Simulation summary

rev-vdW-DF2 predicts that scission of surface-bound Co(PF2)(PF3) into surface-bound Co(PF3) and PF2 on the Al/Co termination of CoAl(110) (remark: an earlier saddle may be higher) has a Co–F distance in the transition state, breaking bond of 2.97 Å, a TS imaginary mode frequency with a frozen slab (absolute value) of 44 cm-1, a Bader charge on the adsorbate in the transition state (net) of -0.74 e and a change in forward activation energy on including zero-point energy of -0.03 eV. rev-vdW-DF2 gives the reaction CoF2* → CoF* + F* on Co(0001) a Co–F distance in the transition state, breaking bond of 2.25 Å, a TS imaginary mode frequency with a frozen slab (absolute value) of 123 cm-1, a Bader charge on the adsorbate in the transition state (net) of -0.62 e and a change in forward activation energy on including zero-point energy of -0.03 eV.